HSE06 on r2SCAN geometries gives an O atom (bonded to 1 In and 2 Ga; 3.42 Å from the defect) at interstitial H (charge +1; as a hydroxyl; nearest metals Ga at 2.5 Å, Ga at 2.6 Å, Ga at 2.6 Å, Zn at 2.7 Å and In at 2.8 Å) in amorphous In-Ga-Zn oxide (In:Ga:Zn = 2:3:1) (remark: such values missed their lab check; a learned potential made the glass) a quadrupole coupling C_Q of ¹⁷O of 4.67 MHz.

harmonic transition-state theory on r2SCAN+rVV10//rev-vdW-DF2 gives *CH3CH(CH3)NCH → *CH3C(CH3)NCH + *H on NiAl(100) (Al-terminated) (remark: the same calculation in rev-vdW-DF2 missed its lab check on barriers) a log10 of the forward rate constant in s⁻¹ (200 °C) of 2.7, a log10 of the forward rate constant in s⁻¹ (300 °C) of 4.5, a log10 of the forward rate constant in s⁻¹ (400 °C) of 5.7 and a log10 of the backward rate constant in s⁻¹ (300 °C, per site at unit coverages) of 7.4.

rev-vdW-DF2 gives a single Re adatom on monolayer MoS2 (no reaction with the surface) (remark: the same calculation in r2SCAN+rVV10 missed its lab check; the intact adatom is only metastable) a binding energy against the free atom (positive if bound) of 1.86 eV.

r2SCAN predicts that Rh_{O} in IrO2 (P42/mnm) has a Bader charge of Rh of 0.46 e, a magnetic moment of Rh of 0.78 μB, a relaxation volume of 11.1 Å³, a shortest Rh-Ir distance of 2.24 Å and a shortest Rh-O distance of 2.25 Å.

r2SCAN+rVV10 gives GaN(0001) (initially 0.75 ML NH2 + 0.25 ML NH3 filling the Ga top sites) with 8.6 Cl atoms per nm² in place of NH2 (surface unit cell of 1.05 nm²) (remark: the polar slab has an unscreened field) a shift of the vacuum level from the unmodified surface (against the potential deep in the slab) of 1.92 eV.

DD-PBE0 on HSE06 geometries gives a nearest-neighbor N_{O}–Cu_{i} pair in α-Al2O3 (R-3c) (charge +2, spin 1, about C1 symmetry, nucleus: Cu with 5 O at 1.93 to 2.01 Å, 1 N at 1.94 Å and 2 Al at 2.26 to 2.28 Å, part of the defect and with the most spin) a net spin on the atom (in its Voronoi cell) of 0.928 electrons.

ωB97X-D3(BJ) gives the product complex of the gas-phase ligand exchange HfH(CH3O)3 + AlH3 → HfH2(CH3O)2 + AlH2(CH3O) (singlet) a Al-O distance (bond that the reaction forms) of 1.82 Å and a Al-O Mayer bond order (bond that the reaction forms) of 0.67.

r2SCAN+rVV10//rev-vdW-DF2 gives the reaction Al(CH3)3Cl* → Al(CH3)2Cl* + CH3* on Al/Cu-terminated η2-CuAl(001) (axes b < c < a) (remark: this method puts whole depositions too far uphill) a reaction energy (each species adsorbed separately) of -0.74 eV.